Computed values

Within r2SCAN+rVV10, a free-standing (111) film of 5 cation layers cut from polar orthorhombic (Pca21) HfO2 (polar axis c, with 4 × (O replaced by 2 F) on each face per 45 Å² cell) (remark: not checked against measurements) is found to have a change from the bulk in the spacing between cation layers 1 and 2 (counted from the polarization's positive face) of 8.3 %, a change from the bulk in the spacing between cation layers 2 and 3 (counted from the polarization's positive face) of 0.2 %, a change from the bulk in the spacing between cation layers 3 and 4 (counted from the polarization's positive face) of 1.4 % and a change from the bulk in the spacing between cation layers 4 and 5 (counted from the polarization's positive face) of 13.7 %. Within r2SCAN+rVV10, a freestanding Hf0.5Zr0.5O2 membrane with (011) faces and 5 cation layers, derived from the monoclinic P21/c polymorph (Hf and Zr alternating from plane to plane, clean and uncapped) (remark: this method missed its lab check) is found to have a change from the bulk in the spacing between cation layers 1 and 2 (counted from the face with the higher vacuum level) of -4.3 %, a change from the bulk in the spacing between cation layers 2 and 3 (counted from the face with the higher vacuum level) of -0.6 %, a change from the bulk in the spacing between cation layers 3 and 4 (counted from the face with the higher vacuum level) of 5.2 % and a change from the bulk in the spacing between cation layers 4 and 5 (counted from the face with the higher vacuum level) of -16.2 %. Within r2SCAN+rVV10, a freestanding ZrO2 membrane with (111) faces and 5 cation layers, derived from the monoclinic P21/c polymorph (6 H2O(ads) per side per cell, cell area 49 Å²) (remark: not checked against measurements) is found to have a change from the bulk in the spacing between cation layers 1 and 2 (counted from the surface, mean of both faces) of 0.1 % and a change from the bulk in the spacing between cation layers 2 and 3 (counted from the surface, mean of both faces) of 0.4 %. a freestanding (100)-oriented film of rocksalt MgO (Fm-3m, 8 cation layers thick) (2×2 cell, with 1 × (O replaced by 2 Cl) on each face per 35 Å² cell) was studied in r2SCAN+rVV10 (remark: not checked against measurements), where its change from the bulk in the spacing between cation layers 1 and 2 (counted from the surface, mean of both faces) equals 9.6 %, its change from the bulk in the spacing between cation layers 2 and 3 (counted from the surface, mean of both faces) equals -0.2 %, its change from the bulk in the spacing between cation layers 3 and 4 (counted from the surface, mean of both faces) equals 0.2 % and its change from the bulk in the spacing between cation layers 4 and 5 (counted from the surface, mean of both faces) equals 0.0 %.